With r2SCAN+rVV10, we obtain for a single B adatom on Zn(0001) a shortest distance to an Zn atom at the transition state of the lowest-barrier hop of 1.96 Å, a height above the topmost atom of the clean surface at the saddle point of the lowest-barrier hop of 0.86 Å, an atoms-in-molecules (AIM) charge at the saddle point of the minimum-barrier hop of -0.52 e and a magnitude of the adatom's Hirshfeld spin moment at the transition state of the lowest-barrier hop of 0.00 μB.